Calculated properties

## HfN (Fm-3m), Cd migration by the vacancy mechanism, on N's site, paired with a vacancy of N
RPBE on r2SCAN geometries results
remark: not checked against measurements
binding energy of the solute–vacancy pair (positive values mean binding): 0.25 eV

## Sb in place of one Ni atom 4.0 Å below the ferromagnetic Ni(111) surface
BEEF-vdW on rescaled rev-vdW-DF2 geometries results
remark: the same calculation in rev-vdW-DF2 missed its lab check on pure metals
substitution energy of Sb for Ni (Sb referenced to gas-phase SbH3 minus 3/2 H2, Ni to ferromagnetic bulk Ni): -1.37 eV

## Ir(111), with a quarter layer of O in fcc hollows (2×2), C atom (in C14H17Ru; bonded to H, 2 C and Ru; one of 8 alike) of the adsorbed product of the step Ru(EtCp)2 → C14H17Ru* + H* (Ru(EtCp)2 dissociates at a C-H bond of an ethyl's CH3), coverage 0.98 per nm²
RPBE ΔSCF on r2SCAN+rVV10 geometries results
remark: not checked against measurements; the product may have lower forms; the hole is probably overscreened in this small cell; a charge-transfer final state, so the main line may lie higher
core-level C 1s binding-energy shift (relative to C bonded to H, 2 C and Ru in gaseous Ru(EtCp)2, the lower in binding energy of 2 such, after adding the adsorbate-free surface's work function): -0.04 eV

## wet chemical oxidation of the Si-Si bond in silicon (cluster model Si(OH)3-SiH2F) by aqueous HO2⁻, stepwise oxidation mechanism, 3 additional explicit waters, etchant concentration 1 mol/L
ωB97M-V/SMD//B3LYP-D4 results
remark: this method missed its lab check
gas-phase ΔEel part of the activation Gibbs energy at 25 °C: 41.5 kJ/mol
continuum solvation term of the activation Gibbs energy ΔG‡ at 25 °C: 0.3 kJ/mol
zero-point correction to the Gibbs free energy barrier at 25 °C: -6.7 kJ/mol
thermal enthalpy component of the free energy barrier at 25 °C: 0.7 kJ/mol
−TΔS contribution to ΔG‡ at 25 °C: -2.2 kJ/mol

## a shorted capacitor of polar (Pca21) ZrO2 (001) between V-ended VN(111) electrodes, 8 cation planes thick, rock-salt VN strained to fit the film, abrupt single-domain model, polarization counted from cubic fluorite
r2SCAN+rVV10 results
remark: not checked against measurements; the electrode is strained by up to 5.0%
out-of-plane electric field E_film (negative if opposed to the polarization P): 2.1 MV/cm

## amorphous oxide of In and Ga in the atomic ratio 1:5, In atom (with a share of the trapped electrons; neighbours O at 2.11, 2.19, 2.24 and 2.30 Å; nearest metal Ga at 2.62 Å; 3.51 Å from the defect) at an O vacancy holding one H (charge -1; as H on metal; the missing O was bonded to 3 Ga; nearest metals Ga at 1.9 Å, Ga at 2.1 Å, Ga at 2.2 Å, Ga at 3.2 Å and Ga at 3.3 Å)
LAK on r2SCAN geometries results
remark: such values missed their lab check, which had only other elements; a learned potential made the glass; metals trap two of the electrons, and in HSE06 such forms are almost never as stable as charge +1
¹¹⁵In NQCC (C_Q): 345 MHz
quadrupole asymmetry parameter η: 0.38

## unmodified copper (100), ordered monolayer of C6H6O (R-OH → RO* + ½ H2, R = phenyl), packing density 3.94 molecules/nm², 2 per supercell
rev-vdW-DF2 results
remark: this kind of calculation missed its lab check; such tilts were far too large
mean polar angle of the tail axes w.r.t. the surface normal: 40.5 °

## GaN (P63mc) with Y on 2.78% of the Ga sites (1.2×10²¹ cm⁻³), periodic array of neutral dopants, at the undoped r2SCAN lattice, no spin-orbit coupling
HSE06 on r2SCAN geometries results
remark: not checked against measurements
mean position above Ev of the Y d level in the conduction band: 6.18 eV
lower edge of the Y d level in the conduction band relative to the VBM: 6.07 eV
upper edge of the Y d level in the conduction band relative to the VBM: 6.31 eV
occupancy of the Y d level in the conduction band: 0.0 %
Y contribution to the Y d-derived level in the conduction band: 34 %

## reaction Sn(OH)3-OSn(OH)3 + HO2⁻ (aq, Sn-O cleavage, anion O-O bond kept, SnO2 cluster model), 3 additional explicit H₂O, etchant at 1 mol L⁻¹, path starting with binding of the new group at the metal center
r2SCAN-D4/SMD//B3LYP-D4 results
remark: this method missed its lab check; the change with temperature is unreliable; rough, as its top isn't a saddle; the metal has fewer neighbors than in many solids, so may react far more easily than its film; the metal may hold too few waters; ωB97M-V's barriers on metals are below measured ones; forms with a further bridge, which can be much lower, were left out
log10 k (Eyring, per bond, k in s⁻¹, 80 °C, 1 M etchant): 6.3

## bilayer of GaSe-type In2SeTe (Se-In-In-Te from the bottom) midway between AbbA BccB and AbbA CaaC stacking, site order: bottom to top, uppercase = anion
HSE06-D3(BJ) on r2SCAN+rVV10 geometries results
remark: not checked against measurements; sensitive to the layer spacing, which this method didn't relax
stacking energy relative to AbbA BccB: 36.72 meV per unit cell

## hydrogenated amorphous silicon carbonitride (SiCN:H) with 21% H (modelled as Si46N32C26H28), reaction Si-H + H2 → Si-H + H2 of one molecule with one Si-H bond, at one 1.46 Å bond picked as typical, with the attacked Si bonded to 1 H and 3 N, and the leaving H to 1 Si, in the product
r2SCAN+rVV10 results
remark: the glass is a bond-switching model
distance of the molecule's attacking hydrogen atom from the attacked silicon atom: 1.46 Å

## the reactant complex of the gas-phase protolysis HfHF3 + H2 → HfH2F2 + HF, singlet
r2SCAN-D4//ωB97X-D3(BJ) results
remark: not checked against measurements
H − H(separated reactants) at 298 K: -2.0 kJ/mol

## C DB (C3≡C•, central C on a top-layer Si site) near the SiO2/4H-SiC interface (polar faces, model 4), 0.9 Å into the 4H-SiC from interface 1, the Si face, (0001), of 4H-SiC against SiO2, total charge -1, reaction: C-H → bare C + H in a nearby bond
HISS results
remark: one path at one site in one model; the bonds that change differ from those named; the same calculation in HSE06 missed its lab check
energy of the transition state relative to the neutral passivated site alone and an electron at the conduction edge of 4H-SiC: 5.17 eV

## V_O defect in the vicinity of the interface between HfO2 and the Ga-terminated (001) surface of GaAs, 0.4 Å into the amorphous HfO2 from interface 2, the lower cation-terminated (001) face of GaAs against HfO2, at a site bonded to 2 Ga + 1 Hf
DFT-r2SCAN results
remark: one site in one model; shallow levels aren't counted
charge state stable throughout the band gap of GaAs: 0.00 e

## Cl at the Σ5 (210)[001] symmetric tilt grain boundary in bcc W, most stable site, one solute atom per 0.90 nm²
DFT-r2SCAN results
shortest Cl-W distance from the solute: 2.44 Å
Cl solute charge from Bader analysis: -0.88 e
Voronoi atomic volume of segregated Cl: 16.3 Å3

## HfZrO4 (Pc), N on O's site next to Sc on Hf's site, polar orthorhombic phase, Hf and Zr in alternate (001) planes, charge +3, spin 1/2, on the O site with 2 Hf and 1 Zr at a mean 2.11 Å, about C1 symmetry, nucleus: O with 1 N at 1.34 Å, 1 Sc at 2.14 Å, 1 Zr at 2.37 Å and 1 Hf at 2.85 Å, 1.34 Å from the atom with the most spin
DD-PBE0 on HSE06 geometries results
¹⁷O A_iso: -17.9 MHz
anisotropic ¹⁷O hyperfine coupling constant b (A∥ = a + 2b): -35.5 MHz
¹⁷O nuclear quadrupole coupling e²Qq/h: -12.1 MHz
Voronoi spin population of the atom: 0.193 electrons

## single C atom inserted into amorphous Ta75Si25, average over simulation cells, without tunneling correction
RPBE + harmonic transition-state theory on rescaled r2SCAN geometries and vibrations results
remark: not checked against measurements; the glass itself settled at a site, which makes this unsure; a most stable site has a host atom moved to another place, and a lower one may have been missed; for H in metallic glasses such barriers are mostly above the measured ones; a learned potential made the glass; may be off by several orders of magnitude
log10 of the diffusion coefficient in m²/s at 25 °C: -48.0
log10 of the diffusion coefficient in m²/s at 100 °C: -39.7
log10 of the diffusion coefficient in m²/s at 400 °C: -24.9

## hydroxylated m-HfO2(-111) slab carrying 2.3 terminal OH and 2.3 bridging OH groups per square nanometre, reaction O-H* + SiMeCl3 → O-SiMeCl2* + HCl (first ligand exchange), periodic cell with a 1.31 nm² cross section
transition-state theory on r2SCAN+rVV10 results
remark: this method missed its lab check on barriers; a lower path may exist
log10 of the pseudo-first-order rate constant (s⁻¹) for reaction of a free site with the gas at 1 Torr and 300 °C: 1.9
log10 of the pseudo-first-order rate constant (s⁻¹) for reaction of a free site with the gas at 1 Torr and 400 °C: 1.7
log₁₀(k/s⁻¹) from the initial state at 100 °C: 4.1
log₁₀(k/s⁻¹) from the initial state at 200 °C: 5.8
log₁₀(k/s⁻¹) from the initial state at 300 °C: 7.0
log₁₀(k/s⁻¹) from the initial state at 400 °C: 7.8

## cubic diamond (carbon), hafnium substitutional (Hf_C), ground-state configuration in each charge state
DFT-HSE06 results
defect level E(0/-1) − Ev, hydrostatic strain with ΔV/V₀ = -1.5%: 5.053 eV
defect level E(0/-1) − Ev, hydrostatic strain with ΔV/V₀ = +1.5%: 4.990 eV
defect level (0/-1) above Ev with -2% biaxial strain in the (001) plane, in the energetically preferred orientation: 4.742 eV
defect level (0/-1) above Ev with +2% biaxial strain in the (001) plane, in the energetically preferred orientation: 4.527 eV
thermodynamic transition level (0/-1) relative to the valence band maximum, uniaxial stress along [110] giving -1% strain, energetically preferred orientation: 5.047 eV
thermodynamic transition level (0/-1) relative to the valence band maximum, uniaxial stress along [110] giving +1% strain, energetically preferred orientation: 5.019 eV

## dissociation of adsorbed Al(N(CH3)3) into Al* and N(CH3)3* on Pt(111)
RPBE//rev-vdW-DF2 results
activation energy from the adsorbed reactant: 1.52 eV

## amorphous oxide of Ga and Zn in the atomic ratio 1:2, Zn atom (bonded to 4 O at 1.93 to 2.14 Å), melt-quench model no. 3, without defects
DFT-r2SCAN results
remark: such values missed their lab check; a learned potential made the glass
⁶⁷Zn quadrupole coupling constant (C_Q): 18.2 MHz
quadrupole asymmetry parameter η: 0.54

## Y2Si2O7 glass, reaction Si-O + NH3 → Si-NH2 + H-O of one molecule with one Si-O bond, at the TS, attacked Si[4O] on a representative 1.64 Å bond, leaving O[1Si, 2Y] at 121° and 128° to the bond
r2SCAN+rVV10 results
remark: a learned potential made the glass; other bonds change too; the highest of 4 saddles; the H passes by way of another atom; a higher saddle may lie on the way
net charge on the attacked Si by Bader partitioning: 3.15 e
Bader charge on the leaving O atom: -1.40 e
atoms-in-molecules (AIM) net charge of the molecule's nitrogen: -1.63 e
Bader effective charge of the H atom that undergoes transfer: 0.64 e

## gaseous SiCpF, name: (cyclopentadienyl)fluorosilicon
G0W0@ωB97X-D3(BJ)//ωB97X-D3(BJ) results
ionization energy of occupied level 1, counted from the highest, degenerate levels grouped: 9.2 eV
ionization energy of occupied level 2, counted from the highest, degenerate levels grouped: 9.6 eV
ionization energy of occupied level 3, counted from the highest, degenerate levels grouped: 13.5 eV
ionization energy of occupied level 4, counted from the highest, degenerate levels grouped: 14.0 eV
ionization energy of occupied level 5, counted from the highest, degenerate levels grouped: 15.0 eV
ionization energy of occupied level 6, counted from the highest, degenerate levels grouped: 15.2 eV

## B3-type GaN with cation-site occupancies of 8.33% Sr and 8.33% Ge, zero external stress, random alloy modelled by one Ga40Sr4Ge4N48 SQS
r2SCAN+rVV10 results
effective CN of N: 3.7
mean N bond length: 1.948 Å